Calculated properties

## NiCoSe₃ (Cmc2₁)
DFT (r2SCAN) results
energy of formation: -0.25 eV/atom

## InGa₂BP₄ (Imm2)
hybrid DFT (HSE06) results
energy of formation: -0.21 eV/atom